Simulation summary

Rh₆IrPt₅ in #71 | r2SCAN | absorption cross section per particle volume (C_abs/V) for a small sphere immersed in water, 400 to 700 nm: 7.5 μm²/μm³ | absorption cross section per particle volume (C_abs/V) for a small sphere immersed in water, 700 to 1350 nm: 1.5 μm²/μm³
V₁₂WAl₃ in #47 | r2SCAN | density: 6.60 g/cm³
RbCoCrTe₃ in #11 | r2SCAN+rVV10 | DOS(EF) (with SOC): 0.30 per eV per atom
LiBiCdF6 in P-31c | r2SCAN | Bi NQCC (absolute value): 33.4 MHz | highest NQR transition frequency for Bi: 5.57 MHz | main component Vzz of the EFG tensor at Cd: 3.93 ×10²¹ V/m² | EFG asymmetry (Cd): 0.00 | main component Vzz of the EFG tensor at F: 6.35 ×10²¹ V/m² | EFG asymmetry (F): 0.76